Calculated properties

## EtOH adsorbed on hydroxylated wurtzite ZnO(0001), with 5.6 bridging OH per nm², adsorbed as the whole molecule, 0.92 per square nanometre
r²SCAN+rVV10 results
remark: the slab has an unscreened polarization field; at best metastable, as a reacted form is lower in r2SCAN+rVV10; a bond of the surface opens
min. d(O–Zn), adsorbate O to surface Zn: 2.04 Å
closest H···O hydrogen-bonding contact from adsorbate O-H to the acceptor O: 1.33 Å
largest change in O–H bond distance upon adsorption: 0.146 Å